## the reaction cyclo[CH2CH2CH2CHCH]* → cyclo[CH2CH2CHCHCH]* + H* on Pt(111)
r²SCAN+rVV10//rev-vdW-DF2 results
remark: the same calculation in rev-vdW-DF2 missed its lab check
activation barrier from the adsorbed reactant: 0.70 eV
energy of the transition state relative to the gas-phase reactant: -1.33 eV

## the reaction Ru(Me-amd)2(CO)2* → Ru(Me-amd)(CO)2* + Me-amd* on Ru(0001) precovered with 15.7 Zn per nm², 1.59 nm² cell, Me-amd: N,N'-dimethylacetamidinate
RPBE//rev-vdW-DF2 results
remark: DFT didn't follow the whole path; the reactant is unbound in this method, so this means little
activation barrier from the adsorbed reactant: 1.48 eV

## reaction HBr* → Br* + H* on Sc/Si-terminated ScSi(010) (axes c < a < b)
RPBE//rev-vdW-DF2 results
remark: the saddle is mainly another motion than the bond's breaking
activation barrier from the adsorbed reactant: 0.05 eV
energy of the transition state relative to the gas-phase reactant: 0.00 eV

## reaction (Cp)* → CHCHCHCHCH* on Al/Ru-terminated RuAl(110)
RPBE//rev-vdW-DF2 results
activation barrier from the adsorbed reactant: 1.08 eV

## surface reaction IrF6_ads → IrF5_ads + F_ads on Ir(211) with 3.7 × 10¹⁴ cm⁻² of preadsorbed Si, 1.09 nm² of surface per periodic cell
RPBE//rev-vdW-DF2 results
remark: it may split as it lands; further bonds break past the saddle; the top lies below the separated reactants or products
activation barrier from the adsorbed reactant: -0.05 eV

## reaction Pt(CH3)3(Cp)* → Pt(CH3)2(Cp)* + CH3* on Si-terminated PtSi(011) (axes b < a < c) precovered with 3.8 CH3 per nm², 1.58 nm² of surface per periodic cell
RPBE//rev-vdW-DF2 results
remark: the saddle is mainly another motion than the bond's breaking; the reactant is unbound in this method, so this means little
activation barrier from the adsorbed reactant: 0.85 eV

## reaction Hf(HCl)CpNCl2* → HfCpNCl2* + HCl* on Hf/N-terminated HfN(100)
RPBE//rev-vdW-DF2 results
remark: an adsorbate's ring lies on the surface, and has nearly left its metal; freeing the products takes more than this barrier; only an estimate, as no saddle converged; a reactant or product has no intact minimum; the top lies below the separated reactants or products
activation barrier from the adsorbed reactant: -0.01 eV

## reaction MoCp2Cl2* → MoCp2Cl* + Cl* on Mo(110) precovered with 3.4 C2H5 per nm², 1.75 nm² of surface per periodic cell
optB88-vdW//rev-vdW-DF2 results
remark: the same calculation in rev-vdW-DF2 missed its lab check on clean surfaces' barriers; an adsorbed state may be short-lived; it may split as it lands
activation barrier from the adsorbed reactant: 0.33 eV

## elementary step SiCl2* → SiCl* + Cl* on the Si termination of Mo3Si(110) at 8.9 nm⁻² C precoverage, 1.35 nm² of surface per periodic cell
RPBE//rev-vdW-DF2 results
remark: the surface itself rearranges; an adsorbed state may be short-lived; the saddle has no imaginary mode on a rigid slab; may include a further rebuilding of the surface
activation barrier from the adsorbed reactant: 0.31 eV

## H transfer from adsorbed CNH2 to the Mo/Si-terminated tetragonal MoSi2(110) surface to give CNH* and H*
optB88-vdW//rev-vdW-DF2 results
remark: the same calculation in rev-vdW-DF2 missed its lab check
activation barrier from the adsorbed reactant: 1.33 eV

## reaction TiCpCl3* → Ti(cyclo[CCHCHCHCH])Cl3* + H* on Al-terminated Al3Ti(110) precovered with 8.6 Cl per nm², 1.4 nm² of surface per periodic cell
RPBE//rev-vdW-DF2 results
remark: the surface itself rearranges; an adsorbed state may be short-lived; the layer rearranges into a higher form than its reference, and a lower one may exist; may include a further rebuilding of the surface; the layer is metastable; the reactant is unbound in this method, so this means little
activation barrier from the adsorbed reactant: 3.06 eV

## dissociation of adsorbed cyclo[C(CHCHO)CHCHCHCH] into cyclo[C(CHCO)CHCHCHCH]* and H* on Rh(100)
RPBE//rev-vdW-DF2 results
activation barrier from the adsorbed reactant: 0.60 eV
energy of the transition state relative to the gas-phase reactant: -2.04 eV

## elementary step SiH3N(CH3)2* → SiH2N(CH3)2* + H* on the Si termination of CoSi2(111) at 9.0 nm⁻² Cl precoverage, 1.12 nm² of surface per periodic cell
optB88-vdW//rev-vdW-DF2 results
remark: the same calculation in rev-vdW-DF2 missed its lab check on clean surfaces' barriers; the surface itself rearranges; the layer rearranges into a higher form than its reference, and a lower one may exist; may include a further rebuilding of the surface
activation barrier from the adsorbed reactant: 1.08 eV
energy of the transition state relative to the gas-phase reactant: 0.53 eV

## the reaction SiH4* → SiH3* + H* on Si-terminated NiSi2(111) precovered with 15.6 Si per nm², 1.15 nm² cell
optB88-vdW//rev-vdW-DF2 results
remark: the same calculation in rev-vdW-DF2 missed its lab check on clean surfaces' barriers
activation barrier from the adsorbed reactant: 0.88 eV
energy of the transition state relative to the gas-phase reactant: 0.66 eV
energy of the transition state less that on the clean surface, both relative to the gas: 0.03 eV

## CH2CHNCH(ads) → CHCHNCH(ads) + H(ads) on Al-terminated NiAl(100)
rev-vdW-DF2 results
remark: this method missed its lab check
activation barrier from the adsorbed reactant: 0.76 eV

## elementary step AlH(CH3)2* → Al(CH3)2* + H* on the Al termination of Al3Ta(110) at 7.2 nm⁻² Br precoverage, 1.4 nm² of surface per periodic cell
rev-vdW-DF2 results
remark: this method missed its lab check on clean surfaces' barriers; the surface itself rearranges; the layer rearranges into a lower form than its reference; the layer has a lower arrangement that the search missed; the barrier may be too high, as the path starts above the reactants' lowest state; the saddle has no imaginary mode on a rigid slab; counts from the reactant's rearranged layer; the top may be too high, as its layer is in a higher form than the reactant's; may include a further rebuilding of the surface
activation barrier from the adsorbed reactant: 1.06 eV

## reaction Cu(acac)2* → Cu(CH3C(O)CHC(CH2)O)(acac)* + H* on Al-terminated θ-CuAl2(001) precovered with 16.4 H per nm², 1.83 nm² cell, acac: acetylacetonate
optB88-vdW//rev-vdW-DF2 results
remark: the same calculation in rev-vdW-DF2 missed its lab check on clean surfaces' barriers; the surface itself rearranges; the layer rearranges into a higher form than its reference, and a lower one may exist; the barrier may be too high, as the path starts above the reactants' lowest state; may include a further rebuilding of the surface
activation barrier from the adsorbed reactant: 1.76 eV

## the reaction AlHI2* → AlI2* + H* on Al-terminated D023-ZrAl3(110)
rev-vdW-DF2 results
remark: this method missed its lab check
activation barrier from the adsorbed reactant: 0.31 eV
energy of the transition state relative to the gas-phase reactant: -2.26 eV

## the reaction Sc(Me-amd)Cp2* → Sc(cyclo[CCHCHCHCH])(Me-amd)(Cp)* + H* on Al/Sc-terminated Al3Sc(111) precovered with 2.0 Me-amd per nm², 2.03 nm² cell, Me-amd: N,N'-dimethylacetamidinate
r²SCAN+rVV10//rev-vdW-DF2 results
remark: the same calculation in rev-vdW-DF2 missed its lab check on clean surfaces' barriers
activation barrier from the adsorbed reactant: 1.46 eV

## cyclo[CH2CH2CH2CH2CH2CH2CH2CH2]* → cyclo[CH2CH2CH2CH2CH2CH2CH2CH]* + H* on the Al/Cu-terminated η2-CuAl(001) surface (axes b < c < a)
optB88-vdW//rev-vdW-DF2 results
remark: the same calculation in rev-vdW-DF2 missed its lab check
activation barrier from the adsorbed reactant: 1.48 eV
energy of the transition state relative to the gas-phase reactant: 0.77 eV

## the reaction SiCl3OCH(CH3)2* → CH3CH(CH3)O* + SiCl3* on Si/Ti-terminated Ti5Si3(0001)
r²SCAN+rVV10//rev-vdW-DF2 results
remark: the same calculation in rev-vdW-DF2 missed its lab check; run without spin, with rev-vdW-DF2's change with spin added; the program warned about an electronic state; only an estimate, as no saddle converged
activation barrier from the adsorbed reactant: 1.08 eV
energy of the transition state relative to the gas-phase reactant: -1.46 eV

## cleavage of adsorbed SiH2Cl2 to adsorbed SiH2Cl plus adsorbed Cl on Ru/Si-terminated CsCl-type RuSi(110) precovered to 6.2 CO per nm², 0.97 nm² of surface per periodic cell
RPBE//rev-vdW-DF2 results
remark: the reactant is unbound in this method, so this means little
activation barrier from the adsorbed reactant: 1.00 eV

## elementary step Ta(CH3OH)(CH3O)4N(ad) → Ta(CH3O)4N(ad) + CH3OH(ad) on ε-TaN(10-11) terminated by N atoms
optB88-vdW//rev-vdW-DF2 results
remark: the same calculation in rev-vdW-DF2 missed its lab check; the barrier may be far too high, as the path may not begin at the reactant's lowest pose
activation barrier from the adsorbed reactant: 0.36 eV

## the reaction CNH* → NH* + C* on Al-terminated Ni2Al3(10-11)
optB88-vdW//rev-vdW-DF2 results
remark: the same calculation in rev-vdW-DF2 missed its lab check
activation barrier from the adsorbed reactant: 0.94 eV